Simulation summary

DFT (r2SCAN) gives tetragonal B1 Ni1 Rh2 Y1 [No. 123] (uniaxially strained by +1% along [100]) a lowest zone-center optical phonon frequency (negative if imaginary) of 80.52 1/cm.